Computed values

HSE03 gives the MgCuAs(112̄0) surface (P3m1) (8.2 Å film) a theoretical direct band gap of 0.577 eV.
HSE predicts that BiGaO3 (Pnma) has a theoretical direct band gap of 4.355 eV.
HSE predicts that the wurtzite-derived BeSiN₂(100) surface (5.0 Å film) has a theoretical direct band gap of 4.264 eV.
HSE predicts that the (010) surface of CsKC2 (Pnma) (11.7 Å film) has a theoretical direct band gap of 3.394 eV.
HISS gives the (100) surface of CaPbO3 (Pnma) (5.9 Å film) a theoretical direct band gap of 2.841 eV.
HSE predicts that InGa2P2Sb (Imm2) has a theoretical direct band gap of 0.810 eV.
HLE16 predicts that the Cd₃ZnS₃Se(010) surface (Cm) (8.1 Å film) has a theoretical direct band gap of 3.039 eV.
HSE gives the PtPdTe₂Se₂(010) surface (P2₁/c) (6.5 Å film) a theoretical direct band gap of 0.907 eV.
HSE gives the In₂BP₃(100) surface (I4̄m2) (7.5 Å film) a theoretical direct band gap of 1.024 eV.
HSEsol gives RbGaF₃ (P1̄) a theoretical direct band gap of 6.508 eV.
HSEsol predicts that the (11-20) surface of MgZn3SSe3 (P3m1) (6.0 Å film) has a theoretical direct band gap of 3.424 eV.
HSE gives the AgHg₂InS₄(010) surface (Cm) (10.3 Å film) a theoretical direct band gap of 1.768 eV.
HSE12s predicts that the (11-20) surface of MgIn2As2 (P63/mmc) (8.1 Å film) has a theoretical direct band gap of 0.437 eV.
GGA-PBEsol predicts that the (100) surface of Ba2AgSbO6 (I4/m) (8.4 Å film) (remark: doubtful: the gap is so narrow that the bands may be crossed or inverted) has a theoretical direct band gap of 0.110 eV.
HSE predicts that Li2Nb2Se3S (P3m1) has a theoretical direct band gap of 1.438 eV.
HISS predicts that the (010) surface of AuBiO2 (P21/m) (10.9 Å film) has a theoretical direct band gap of 2.862 eV.
GGA-PBEsol predicts that the beta-SrHN(010) surface (9.7 Å film) has a theoretical direct band gap of 1.179 eV.
HSE gives the GaAl₄PAs₄(010) surface (Cm) (4.0 Å film) a theoretical direct band gap of 2.699 eV.
HSE06@PBE gives the (010) surface of GaAlN2 (Cm) (6.3 Å film) a theoretical direct band gap of 3.572 eV.
LDA gives a sheet of AgSeO₃ (P1̄) (1 layer) a theoretical direct band gap of 0.799 eV.
GGA-PBEsol gives the CuIn₂PSe₂(100) surface (I4̄m2) (8.2 Å film) a theoretical direct band gap of 0.285 eV.
HSE gives a (101) film of RbIF (about 8 Å thick (on the ordered crystal's own axes), with K for the outermost Rb) a theoretical direct band gap of 2.602 eV.
HSEsol predicts that the TlInF₃(100) surface (I4/mmm) (8.6 Å film) has a theoretical direct band gap of 3.902 eV.
GGA-PBEsol gives the YScAl₂N₄(112̄0) surface (R3m) (6.2 Å film) a theoretical direct band gap of 1.558 eV.
HISS+SOC gives the Ca₂PtO₄(100) surface (Pbam) (11.4 Å film) a theoretical direct band gap of 2.267 eV.
HSE predicts that a (001) film of In2HfO5 (about 11 Å thick (on the ordered crystal's own axes), with Sc for the outermost In) has a theoretical direct band gap of 4.519 eV.
HISS predicts that the antifluorite Rb₂O(110) surface (14.2 Å film) has a theoretical direct band gap of 2.224 eV.
GGA-PBEsol predicts that the (010) surface of K2PdF3Br (Amm2) (9.9 Å film) has a theoretical direct band gap of 1.174 eV.
HSE gives the (110) surface of Ge4C (C2/m) (3.6 Å film) (remark: doubtful) a theoretical direct band gap of 0.560 eV.
GGA-PBEsol gives the In₃Al₂AsSb₄(100) surface (C2) (14.9 Å film) a theoretical direct band gap of 0.816 eV.
HSE gives a (110) film of ordered Rb₀.₂K₀.₈F (about 11 Å thick ({321} on the underlying cubic axes), with Na for the outermost K) a theoretical direct band gap of 6.175 eV.
HSE predicts that CoPTe (P2₁3) has a theoretical direct band gap of 1.358 eV and a direction-averaged hole mass mh (harmonic mean) of 0.268 m₀.